ZrReSe4 (C2/m), sheet, 2 layers by r²SCAN+rVV10 (remark: doubtful: the cells may differ in a second way, such as a distortion that only some of them made, so their differences needn't come from the stated change) → energy of cleavage 0.35 J/m2
MgLa3Y2 (P4/mmm) by MACE-MPA-0 (machine-learned potential) → C44 30.33 GPa, ν$_{VRH}$ 0.276, isotropic aggregate V$_P$ 3.278 km s⁻¹, transverse elastic wave velocity in the polycrystal 1.824 km s⁻¹, elastic Debye temperature θ$_D$ 186.9 K
monoclinic Co$_2$ZrTi$_2$Ge$_4$ (C2/m) by mBEEF (remark: doubtful: it includes the strain energy of another functional's geometry) → formation enthalpy -0.58 eV atom⁻¹
tetragonal CaCo$_2$As$_2$ (I4/mmm), neutral vacancy on the cobalt sublattice (V$_{Co}$), pure-element reservoirs, 25-atom supercell by PBEsol → formation energy E$_f$ 0.30 eV
hexagonal ZrCoC (P$\bar{6}$2m), (10$\bar{1}$0) surface, 20.6 Å slab by LDA → work function φ 2.81 eV
orthorhombic LaCoNiAs$_2$ (Cmme), gallium-on-arsenic substitution (Ga$_{As}$) (4-fold site), 1 of 12 replaced by PBEsol → substitution energy 0.84 eV
orthorhombic Ta$_6$W$_5$Ru (Immm) by PBEsol → V/N 16.3 Å3/atom
orthorhombic Cd$_2$SnO$_4$ (cadmium orthostannate) (Pbam), bromine-on-oxygen substitution (Br$_{O}$) (4-fold site), 1 of 16 replaced by HSE06 → computed largest energy gap near the Fermi level 1.526 eV, computed ε(lowest unoccupied) − ε(highest occupied) 0.000 eV
tetragonal KLiS (P4/nmm), (100) surface, 17.1 Å slab by HISS → computed min. direct gap 3.841 eV
rhombohedral ordered Cd$_{0.5}$Hg$_{0.5}$O (R$\bar{3}$m), (11$\bar{2}$0) surface, 3.5 Å slab by PBEsol → valence band maximum below the vacuum level 5.85 eV
In2Al4As5Sb (P3m1), Ga substituting for Al (site 2 of 4), 1 in 16 by r2SCAN → substitution energy 0.41 eV
rhombohedral AgInSn (R3m), (11$\bar{2}$0) surface, 8.4 Å slab by r²SCAN+SOC → work function φ 4.15 eV
tetragonal Ca$_6$HfSe$_6$S$_2$ (I4/mmm) by r²SCAN0 (remark: doubtful: it includes the strain energy of another functional's geometry) → mixing enthalpy with respect to Fm$\bar{3}$m Ca$_6$HfS$_8$ and Fm$\bar{3}$m Ca$_6$HfSe$_8$ 8.003 meV per atom
tetragonal YFe$_2$BSi (I4mm), neutral vacancy on the iron sublattice (V$_{Fe}$), calculated in a cell of 25 atoms by HSE12s → N(E) within ~0.4 eV of E$_F$ 0.295 states/eV per atom, spin polarization around the Fermi energy 10.30 %, net spin magnetization integrated over the cell 27 Bohr magnetons, maximum spin magnetic moment on a single atom 3.294 Bohr magnetons
hexagonal WNi$_2$ (P6/mmm) by BEEF-vdW → C13 121.5 GPa, C33 519.1 GPa, C44 62.49 GPa, ν$_{VRH}$ 0.325, isotropic aggregate V$_P$ 5.292 km s⁻¹, transverse elastic wave velocity in the polycrystal 2.696 km s⁻¹
monoclinic La$_2$Ru$_2$Zn (C2/m), neutral zinc self-interstitial (Zn$_{i}$), pure-element reservoirs, 30-atom supercell by PBEsol → formation energy E$_f$ 1.21 eV